aminated monoclinic HfO2(001), with 3.8 bridging NH2 and 3.8 bridging OH per nm², O atom (in HO2; bonded to H and O; donating an H bond to O) of reacted O3 (split into HO2 (with H from the slab, on Hf) and H2NO (with NH2 from the slab, with no bond to the surface)), coverage 0.95 per nm² by HSE06 ΔSCF on r²SCAN+rVV10 geometries (remark: its lab check passed, but had no case like this; the surface is metastable, as it has a lower form; other products may be lower; less sure, as electrons probably drifted into a level that the hole pulls down) => core-level O 1s binding energy (from the vacuum level of the adsorbate-free surface, calibrated to one measured line) 537.27 eV, core-level O 1s binding-energy shift (relative to the substrate's own line) 2.58 eV
product complex for the gas-phase ligand-exchange reaction YCl3 + AlI3 → YCl2I + AlClI2, spin multiplicity 1 by PBE0-D3(BJ)//ωB97X-D3(BJ) (remark: not checked against measurements) => enthalpy at 298 K relative to the separated reactants -164.0 kJ/mol
amorphous Ga-Zn mixed oxide with a molar Ga-to-Zn ratio of 1:1, Zn atom (neighbours O at 1.92, 2.06 and 2.19 Å; H at 1.65 Å; nearest metal Ga at 2.68 Å; 1.65 Å from the defect) at an O vacancy with one H 2.8 Å away (charge -1; as H on metal; the missing O was bonded to 2 Ga and 1 Zn; the metals nearest to the vacant site are Ga at 1.5 Å, Zn at 1.9 Å, Ga at 2.1 Å, Zn at 3.3 Å and Ga at 3.4 Å) by HSE06 on r²SCAN geometries (remark: such values missed their lab check; a learned potential made the glass; metals trap two of the electrons) => quadrupole coupling C_Q of ⁶⁷Zn 41.5 MHz, field-gradient asymmetry η 0.62
LaAlO3 (amorphous), reaction Al-O + HCl → Al-Cl + H-O of one molecule with one Al-O bond, at one 1.74 Å bond picked for a low transition state and for a low product, with the attacked Al bonded to 4 O, and the leaving O to 2 Al and 1 La at angles of 121° and 143° to the bond by r²SCAN+rVV10 (remark: this method missed its lab check on reaction energies; a learned potential made the glass; other bonds change too; the search is unsure in glasses with a metal; the molecule splits at another bond first; the attacked bond doesn't fully break) => reaction energy (from the free gas and the empty glass, negative if favourable) -1.54 eV